the gas-phase ligand exchange Rh(Me-amd)(CO)2 + AlCl3 → RhCl(CO)2 + Al(Me-amd)Cl2 (Me-amd: N,N'-dimethylacetamidinate) was studied in ωB97X-D3(BJ), where its r_Rh–Cl (new bond in product 1) equals 2.24 Å, its Mayer bond order (MBO) of the newly formed Rh–Cl bond in the first product equals 0.84, its q_Rh (Hirshfeld, product 1) equals 0.27 e, its distance between the newly bonded Al and N atoms in the second product equals 1.90 Å, its Mayer bond order (MBO) of the newly formed Al–N bond in the second product equals 1.46 and its Hirshfeld charge on Al in the second product equals 0.46 e.

Within harmonic transition-state theory on r2SCAN+rVV10//rev-vdW-DF2, the reaction Al(iPr-amd)(CH3)2* → Al(CH3)2* + iPr-amd* on Cu(111) (iPr-amd: N,N'-diisopropylacetamidinate) (remark: the same calculation in rev-vdW-DF2 missed its lab check on barriers) is found to have a log10 of the fraction of gas-phase collisions with the surface that lead to reaction at 300 °C of -2.4.

An Ar interstitial defect (Ar_i) in ordered Ga0.875Al0.125As (F-43m) (ordered alloy) was studied in r²SCAN, where its distance between Ar and its nearest neighbor Al in the 0 charge state equals 2.54 Å.

Within RPBE//r2SCAN+rVV10, the reaction O-AlMeCl* + H2 → O-AlHCl* + CH4 (co-reactant's ligand exchange; following O-H* + AlMe2Cl → O-AlMeCl* + CH4; the grafted Al is bonded to one O and one OH of the surface) on α-cristobalite SiO2(101) at a hydroxyl coverage of 4.9 nm⁻² (one OH per silanol Si) (computational cell spanning 1.63 nm^2) (remark: r2SCAN+rVV10 missed its lab check on barriers) is found to have an E_act (adsorbed reactants → TS) of 1.94 eV, a saddle-point energy relative to the reactant asymptote of 1.98 eV, a reverse activation energy relative to the adsorbed products of 2.20 eV and a maximum rise in energy from any state to a later one on the full reaction and desorption profile of 1.98 eV.

Within HISS, interstitial H in zinc-blende GaP (F-43m) (net spin 1 μB at charge 0 and 0 μB at charge -1, in a metastable form at charge 0) (remark: one charge is never the lowest (negative U); such values missed their lab check) is found to have a full width at half maximum of the emission band at 0 K for electron capture at charge 0 of 0.14 eV and an emission bandwidth at 0 K for hole capture by a center of charge -1 of 0.17 eV.

An O vacancy (charge 0; 0.3 Å into the amorphous ZrO2 from the interface; nearest its centre are Si at 1.4 Å, Zr at 2.0 Å and O at 2.5 Å) in a stack of a-ZrO2 on a-SiO2 was studied in PBEsol on HSE06 geometries (remark: atoms' shifts narrowly missed their lab check; one small model of the interface), where its change in initial-state O 1s binding energy caused by the defect at one atom 2.8 Å from its centre equals 0.05 eV, its change in initial-state O 1s binding energy caused by the defect at one atom 2.9 Å from its centre equals 0.00 eV, its change in initial-state O 1s binding energy caused by the defect at one atom 3.1 Å from its centre equals -0.03 eV, its change in initial-state O 1s binding energy caused by the defect at one atom 3.2 Å from its centre equals -0.01 eV, its change in initial-state Si 2p binding energy caused by the defect at one atom 3.3 Å from its centre equals -0.19 eV and its change in initial-state Zr 3d binding energy caused by the defect at one atom 3.3 Å from its centre equals -0.09 eV.

A Zn atom (with a share of the trapped electrons; neighbours O at 1.95, 1.98 and 2.02 Å; nearest metal In at 2.63 Å; 2.2 Å from the defect) at an O vacancy holding one H (charge -1; as H on metal; the missing O was bonded to 1 In, 1 Ga and 1 Zn; nearest metals Ga at 1.7 Å, In at 2.0 Å, Zn at 2.2 Å, Ga at 3.2 Å and Ga at 3.7 Å) in non-crystalline In–Ga–Zn oxide with [In]:[Ga]:[Zn] = 1:4:1 was studied in LAK ΔSCF on r2SCAN geometries (remark: not checked against measurements; a learned potential made the glass; metals trap two of the electrons, and in HSE06 such forms are almost never as stable as charge +1; without the cell's charged background, about 0.2 eV higher per unit of positive charge), where its zinc 2p core-level binding energy minus its mean value in the film without defects equals -0.05 eV.

splitting of chemisorbed CH3C(CH3)NH into adsorbed CH3C(CH3)N and a hydrogen adatom on Al-terminated NiAl(100) was studied in harmonic transition-state theory on rev-vdW-DF2 (remark: this method missed its lab check on barriers), where its base-10 logarithm of the forward reaction rate constant in s⁻¹ at 200 °C equals 1.2, its base-10 logarithm of the forward reaction rate constant in s⁻¹ at 300 °C equals 3.7, its base-10 logarithm of the forward reaction rate constant in s⁻¹ at 400 °C equals 5.4, its log10 of the backward rate constant in site⁻¹ s⁻¹ at 300 °C and unit coverages equals -0.6 and its log10 of the fraction of gas-phase collisions with the surface that lead to reaction at 300 °C equals 0.0.

Within r2SCAN+rVV10, a Cl atom (bonded to S; accepting an H bond from O; one of 2 alike) of intact adsorbed SOCl2 on amorphous HfO2 surface at a coverage of 6.7 OH per nm² (at a coverage of 0.84/nm²) (remark: one small patch, and a learned potential made the glass; at best metastable, as a reacted form is lower) is found to have a chlorine–sulfur bond length of 2.16 Å, an acceptor···H separation in the H bond accepted from O–H of 2.39 Å and a z coordinate relative to the highest non-hydrogen atom of the slab without adsorbate of 0.9 Å.

an O-vacancy defect near the HfO2(100) (orthorhombic)/Al2O3 (amorphous) interface (a-Al2O3 side, 5.1 Å from interface 2, site with 3 Al nearest neighbors) was studied in HSE06 (remark: one site in one model; a lower structure may be missing; this method missed its lab check; includes rebonding), where its total mass-weighted displacement, +2/0 equals 12.3 amu^½ Å.

Within PBEsol, perovskite PbTiO3 with 6 Ti replaced by Zr in a supercell of 8 formula units (single quasirandom configuration, fully relaxed at zero pressure) (remark: not checked against measurements) is found to have an E_form from 0.25 perovskite-type PbTiO3 and 0.75 perovskite-type PbZrO3 of 35.6 meV per formula unit.

Within PBEsol, the band of the antisymmetric Si-C stretch of CH3 bonded to Si (mixed with the rock of CH3 bonded to Si; one mode per cell) at the reacting site after the step SiMe3(NMe2) → SiMe3* + NMe2* on bare Au(111) surface (slab model with a cell area of 1.2 nm²) (remark: such values missed their lab check in r2SCAN+rVV10; the real surface's full reconstruction is left out; the product may have lower forms) is found to have a harmonic wavenumber of 652 cm⁻¹.